compound  symmetry  measured  method  result
AgPb2Zn2GaW2O12  I41/acd  -  r2SCAN+U  ρ 8.11 g cm⁻³; decomposition energy (negative if stable) 67 meV per atom
Mg2TiS4  Cmmm  -  rev-vdW-DF2  ρ 2.77 g cm⁻³; decomposition energy (negative if stable) 45 meV per atom
BaSnGe  P3m1  -  r2SCAN  ρ 5.68 g cm⁻³; decomposition energy (negative if stable) 11 meV per atom; atomization energy per atom 3.69 eV/atom
HfTaCo2SnBi  P-4m2  -  r2SCAN  ρ 12.16 g cm⁻³; decomposition energy (negative if stable) 25 meV per atom; atomization energy per atom 5.15 eV/atom
LiNiGaAl  F-43m  -  r2SCAN  ρ 5.45 g cm⁻³; decomposition energy (negative if stable) 91 meV per atom; atomization energy per atom 3.60 eV/atom; density of states at the Fermi level 0.24 per eV per atom
ScAg3  I4/mmm  -  r2SCAN  ρ 8.46 g cm⁻³; decomposition energy (negative if stable) 40 meV per atom; atomization energy per atom 3.35 eV/atom; density of states at the Fermi level 0.41 per eV per atom
Ba3Pt4Al2  P-62m  -  vdW-DF3-opt2  ρ 8.84 g cm⁻³; decomposition energy (negative if stable) 98 meV per atom; density of states at the Fermi level 0.41 per eV per atom
Be9O6N2  P63/mmc  -  r2SCAN  ρ 2.91 g cm⁻³; decomposition energy (negative if stable) 35 meV per atom; atomization energy per atom 6.00 eV/atom
TlGeTe2  P21/c  -  r2SCAN+rVV10  ρ 6.28 g cm⁻³; decomposition energy (negative if stable) 32 meV per atom; atomization energy per atom 3.03 eV/atom
Ba3Ga2Ge2  Immm  -  r2SCAN  ρ 5.29 g cm⁻³; decomposition energy (negative if stable) -18 meV per atom; atomization energy per atom 3.47 eV/atom; density of states at the Fermi level 0.33 per eV per atom
Ge3Ir2S3  R-3  IrGe1.5S1.5 (alloy, skutterudite-type): density 8.12 g/cm³ (298 K, X-ray diffraction)  r2SCAN+rVV10  ρ 8.04 g cm⁻³; decomposition energy (negative if stable) 96 meV per atom; atomization energy per atom 5.07 eV/atom
Cs2Au  Pbcn  -  r2SCAN  ρ 3.95 g cm⁻³; decomposition energy (negative if stable) 44 meV per atom; atomization energy per atom 1.80 eV/atom; density of states at the Fermi level 0.90 per eV per atom
Li7Sr3Mg3O3F13  P4/nmm  -  r2SCAN  ρ 3.56 g cm⁻³; decomposition energy (negative if stable) 27 meV per atom; atomization energy per atom 4.87 eV/atom
Cs2Hf6O13  C2/m  -  r2SCAN  ρ 7.66 g cm⁻³; decomposition energy (negative if stable) 5 meV per atom; atomization energy per atom 7.12 eV/atom
Ca3La2C10  Immm  -  r2SCAN  ρ 3.50 g cm⁻³; decomposition energy (negative if stable) 87 meV per atom; atomization energy per atom 6.21 eV/atom; density of states at the Fermi level 0.16 per eV per atom
Rb2PbCdBr4Cl2  P21/c  -  r2SCAN+rVV10  ρ 4.47 g cm⁻³; decomposition energy (negative if stable) 21 meV per atom; atomization energy per atom 3.03 eV/atom
Li2In2AlGe2As  Cc  -  r2SCAN  ρ 4.72 g cm⁻³; decomposition energy (negative if stable) 51 meV per atom; atomization energy per atom 3.12 eV/atom
YSn2  Cmcm  -  vdW-DF-cx  ρ 7.10 g cm⁻³; decomposition energy (negative if stable) -16 meV per atom; density of states at the Fermi level 0.44 per eV per atom
SrNi2Ge  R-3m  -  r2SCAN  ρ 6.06 g cm⁻³; decomposition energy (negative if stable) 1 meV per atom; atomization energy per atom 4.16 eV/atom; density of states at the Fermi level 0.55 per eV per atom
Re6OsPt  P-6m2  -  r2SCAN  ρ 21.38 g cm⁻³; decomposition energy (negative if stable) 25 meV per atom; atomization energy per atom 7.53 eV/atom; density of states at the Fermi level 0.76 per eV per atom
zinc germanium dinitride (ZnGeN2)  Pna21  -  r2SCAN  ρ 6.08 g cm⁻³; decomposition energy (negative if stable) 13 meV per atom; atomization energy per atom 4.06 eV/atom
Rb2K4O  P21/m  -  r2SCAN  ρ 1.32 g cm⁻³; decomposition energy (negative if stable) 9 meV per atom; atomization energy per atom 1.60 eV/atom; density of states at the Fermi level 0.52 per eV per atom
AlSbO3  R-3  -  r2SCAN  ρ 4.42 g cm⁻³; decomposition energy (negative if stable) -9 meV per atom; atomization energy per atom 5.31 eV/atom
CaAlBS4  Ama2  -  r2SCAN  ρ 2.46 g cm⁻³; decomposition energy (negative if stable) 33 meV per atom; atomization energy per atom 4.70 eV/atom